DFT results

compound  case  theory  remark  H − H(separated reactants) at 298 K [kJ mol⁻¹]
the reactant complex of the gas-phase protolysis Hf(OH)3F + H2O → Hf(OH)4 + HF  singlet  PBE0-D3(BJ)//ωB97X-D3(BJ)  not checked against measurements  -53.8